Simulation summary

| compound | system | theory | remark | outward displacement of the Si atom [Å] |
|---|---|---|---|---|
| a-SiO₂, 1.4 free OH per square nanometre | top Si atom (originally bonded to 4 O) carrying 3 OCH3 (the surface has 3 H on its O atoms), 1.45 nm² supercell | r2SCAN+rVV10 | a state may be metastable; another Si also takes a fifth neighbour, which the equation doesn't show; one patch of a glass that a learned potential made; the site is in a strained three-membered ring; the surface is metastable, as it has a lower form | 1.58 |